First-principles data

formula	symmetry	theory	result
SnMgNa2	P6_3/mmc	r2SCAN meta-GGA	energy of formation -0.3 eV/atom
IrLi(0001)	P-6m2	r²SCAN+rVV10	surface energy 1.4 J/m2
LiSbS2	Pnma	r2SCAN meta-GGA	net moment 0.0 μB/atom
ordered Mg0.75Hg0.25Se	I-42m	r²SCAN+rVV10	volume 27 Å³/atom
VTiSbO6	Pca2_1	r²SCAN+U	free energy of adsorbed OH 0.04 eV; overpotential of oxygen evolution 0.49 V; free energy of the step from OH to O 1.57 eV; distance from 1.6 eV of the free energy of the step from OH to O 0.03 eV
BiY3O6	R-3	r²SCAN+rVV10	energy of formation -3.2 eV/atom
VHg2TlNa2K2S8	P2	r²SCAN+rVV10	calculated band gap 1.6 eV
Pd4Zr3Ge2Si2	Immm	r2SCAN meta-GGA	density 8.23 g/cm³; cohesive energy 5.49 eV/atom; states at Fermi level 0.151 per eV per atom